1. Ni2AlP [P2_1/c], (001) surface plane, film 7.8 angstroms in thickness: DFT (LDA) (remark: doubtful: it includes the strain energy of another functional's geometry) surface energy 2.4 J/m^2
2. Hf2TiC2 [C2/m], (001) surface, 11.7 Å film: r2SCAN+rVV10 (remark: doubtful: it includes the strain energy of another functional's geometry) surface energy 2.4 J/m^2
3. bct tin [I4/mmm], (001) surface plane, film 16.9 angstroms in thickness: DFT-HSE06 (remark: doubtful: it includes the strain energy of another functional's geometry) surface energy 0.3 J/m^2 [experiment: Sn (I41/amd): mean surface energy = 0.673 J/m² (at melting point, in vacuum, zero creep)]
4. Pt4Ag [R-3m], (10-11) surface plane, film 4.8 angstroms in thickness: DFT-r2SCAN surface energy 1.7 J/m^2
5. CaRhBi2 [P4/nmm], (101) surface plane, film 8.2 angstroms in thickness: DFT (LDA) (remark: doubtful: it includes the strain energy of another functional's geometry) surface energy 0.7 J/m^2
6. ordered La2S0.5Se2.5 [Immm], (100) surface plane, film 6.5 angstroms in thickness: DFT-r2SCAN surface energy 0.9 J/m^2
7. CaFeO2Cl [C2/m], (100) surface plane, film 9.4 angstroms in thickness: DFT-HSE06 (remark: not the ground state; doubtful: it includes the strain energy of another functional's geometry) surface energy 0.8 J/m^2
8. Sc2SiTe [R-3m], (10-10) surface, 4.5 Å film: DFT-r2SCAN surface energy 1.0 J/m^2
9. Sc3PtZn3Si2 [P-62m], (10-10) surface plane, film 22.5 angstroms in thickness: r2SCAN+SOC (remark: doubtful: it includes the strain energy of another functional's geometry) surface energy 1.6 J/m^2
10. CrB-type strontium monogermanide [Cmcm], (001) surface plane, film 10.3 angstroms in thickness: DFT-HSE06 (remark: doubtful: it includes the strain energy of another functional's geometry) surface energy 0.6 J/m^2
11. CaRuSn [P4/nmm], (100) surface plane, film 6.8 angstroms in thickness: DFT-r2SCAN surface energy 1.2 J/m^2
12. ScO [R-3m], (11-20) surface, 8.2 Å film: DFT-r2SCAN surface energy 1.2 J/m^2